We ran HSE06 on monoclinic ordered Sc<sub>3</sub>As<sub>2</sub>Te<sub>0.5</sub>S<sub>0.5</sub> (C2/m, monoclinic) (under uniaxial strain of +1% in the [001] direction) and found that its calculated band gap is 0.00 eV.
We ran TASK on ZrO2 (P42/nmc) (+2.25% shear strain between [100] and [001]) and found that its calculated band gap is 5.22 eV. Experimentally, unstrained ZrO2 (tetragonal, P42/nmc) has a band gap of 5.8 eV.
We ran r2SCAN-L on tetragonal Zn<sub>3</sub>Pb<sub>2</sub>S<sub>4</sub>Se (I-4m2, tetragonal) and found that its calculated band gap is 0.25 eV.
When cubic MgPtNiIn (F-43m, cubic) (under uniaxial strain of +1% in the [111] direction) is calculated with vdW-DF3-opt2, the calculated band gap is 0.00 eV.